Within r²SCAN+rVV10, monoclinic (P21/c) Hf0.5Zr0.5O2 with Al on 6.25% of the cation sites and compensating vacancies on 1.56% of the O sites (clamped to the polar phase's (001) plane at +1% biaxial strain, in its own lowest orientation, one quasi-random Hf15Zr15Al2O63 cell) is found to have a mean bond length of hafnium atoms of 2.115 Å.